First-principles data

r²SCAN+rVV10 run on clean surface of InGaZnO₄ in the amorphous phase, surface O atom (bonded to Ga, and to C of the adsorbate; 0.3 Å above the adsorbate-free surface's top heavy atom) beside intact adsorbed C2H4, coverage = 0.86/nm2 (remark: one small patch, and a learned potential made the glass; a bond of the surface opens) finished: r(O-Ga) = 1.79 Å, interatomic distance of the O-C bond (substrate to adsorbate) = 1.41 Å